At the r2SCAN+SOC level, orthorhombic ordered Hf₀.₅Zr₀.₅C [Pmmn] shows a volume of 12.8 Å³ per atom.